compound; symmetry; case; functional; result
silver gallium sulfide; P3m1; -; PET-OMat-S (machine-learned potential); "C11 14.38 GPa; C12 136.2 GPa; C13 45.89 GPa; C33 158.8 GPa; C44 1.95 GPa"
Pt3Ag7; C2/m; (001) plane strained biaxially by -0.75%; r²SCAN; "distance from platinum to the furthest atom in its first coordination sphere 2.903 angstrom; out-of-plane strain normal to (001) 0.911 %"
Hg3SnSe3Te; Amm2; -; r²SCAN; volume 26 Å³ per atom
Ca2NiN2; I4/mmm; +1.2% shear strain between [001] and [110]; HSE; "mean nearest-neighbor separation 2.032 angstrom; shortest Ca–neighbor distance in the first coordination shell 2.460 angstrom; distance from calcium to the furthest atom in its first coordination sphere 2.527 angstrom"